Q: What does r2SCAN+rVV10 give for scrutinyite (lead dioxide)?
A: The calculated density is 9.79 g/cm^3, the energy above the convex hull of competing phases is -57 meV atom⁻¹, the cohesive energy Ec is 3.96 eV/atom and the electronic density of states at the Fermi level N(EF) is 0.02 per eV per atom.
In the lab, it shows a density of 9.75 g/cm³ (α (columbite type)). In the lab, PbO2 (P42/mnm) shows a cohesive energy of 3.34 eV per atom (heats of formation).

Q: What does DFT (r2SCAN) give for the Tm-Pt-Al compound Tm₄Pt₁₇Al₃ (Cm)?
A: The calculated density is 17.55 g/cm^3, the energy above the convex hull of competing phases is 36 meV atom⁻¹ and the electronic density of states at the Fermi level N(EF) is 0.44 per eV per atom.

Task: estimate the DFT-PBE result for the La-Ga compound LaGa₂ (P6/mmm).
Answer: calculated density 6.38 g/cm^3, energy above the convex hull of competing phases -67 meV atom⁻¹, cohesive energy Ec 3.86 eV/atom and electronic density of states at the Fermi level N(EF) 0.53 per eV per atom

Task: estimate the r2SCAN+rVV10 result for NaZnP (P4/nmm).
Answer: calculated density 3.60 g/cm^3, energy above the convex hull of competing phases 13 meV atom⁻¹ and cohesive energy Ec 2.64 eV/atom